{"compound": "TbNi4B", "space_group": "P6/mmm, #191", "system": "(10-10) facet, without spin polarization", "method": "r2SCAN meta-GGA", "γ_surf [J m⁻²]": 2.2}